## aqueous conversion of [Zr(C6H5O3)(OH)3(H2O)] (distorted octahedral, singlet, ligand bound by 1 carbonyl O and 1 phenolic O) to [Zr(C6H5O3)(OH)3(H2O)2] (pentagonal bipyramidal, singlet, ligand bound by 1 carbonyl O and 1 phenolic O), balanced by liquid water; ligand, in any protonation state: maltolate
r2SCAN-D4/SMD//B3LYP-D4 with no outer waters results
remark: not checked against measurements
standard Gibbs free energy change at 25 °C: 24.6 kJ mol⁻¹

## amorphous gallium-zinc oxide (1:5 Ga:Zn), Zn atom (bonded to 4 O; 3.06 Å from the defect) at interstitial H (charge -1; as H on metal; nearest metals Zn at 1.7 Å, Ga at 1.8 Å, Zn at 2.2 Å, Zn at 3.0 Å and Zn at 3.1 Å)
r2SCAN meta-GGA results
remark: such values missed their lab check; a learned potential made the glass; usually not the lowest form at this charge
⁶⁷Zn NQCC (C_Q): 14.5 MHz
EFG asymmetry parameter η: 0.81

## hexagonal lanthana, complex of yttrium substituting for lanthanum and silicon substituting for lanthanum, charge 0, spin 1/2, about Cs symmetry, nucleus: La with 7 O at 2.37 to 2.75 Å, 7.0 Å from the atom with the most spin
PBEsol on HSE06 geometries results
remark: this charge is never the stable one; the isotropic part lacks core polarization
isotropic part of the ¹³⁹La hyperfine tensor: 13.4 MHz
axial component T of the ¹³⁹La A-tensor (A∥ = a_iso + 2T): -0.33 MHz

## amorphous InGaZnO_x (In/Ga/Zn molar ratio 3/2/1), O atom (bonded to 3 In and 1 Ga; 2.95 Å from the defect) at an O vacancy holding one H (charge -1; as H on metal; the missing O was bonded to 2 In and 1 Ga; nearest metals Ga at 1.7 Å, In at 1.8 Å, In at 2.2 Å, Ga at 3.1 Å and Ga at 3.4 Å)
LAK on r2SCAN geometries results
remark: such values missed their lab check; a learned potential made the glass; it may ionize in a larger cell; metals trap two of the electrons, and in HSE06 such forms are almost never as stable as charge +1
oxygen-17 quadrupolar coupling C_Q: 3.22 MHz